Calculated properties

| Compound | Case | Method | Remark | Result |
|---|---|---|---|---|
| α-cristobalite SiO2(101) with 4.9 single silanols per nm² | band of the Si-O stretch of O bonded to Al and Si (mixed with the Al-O stretch of O bonded to Al and Si; one mode per cell) at the reacting site before the step Al-O-H* + HfCl4 → Al-O-HfCl3* + HCl (earlier: AlMe3 monomer binds at O-H and loses Me as CH4, then H2O replaces the grafted group's Me with OH, releasing CH4 (twice)), 1.6 nm² cell | PBEsol | not checked against measurements; rough, from few k-points | infrared intensity per cell, sum of the two in-plane polarizations 240 km/mol |
| clean (2 × 1) Si(001) surface | band of the antisymmetric deformation of SiH3 bonded to C (mixed with the umbrella of SiH3 bonded to C; 2 modes per cell) at the reacting site after the step SiH4(g) → SiH3* + H* (at the two atoms of one dimer (bare Si and bare C)), in-plane cell area of 2.4 nm² | PBEsol | not checked against measurements; another conformer than in r2SCAN+rVV10; the product may have lower forms | absolute IR intensity A per cell (E-field perpendicular to the surface) 0.8 km/mol |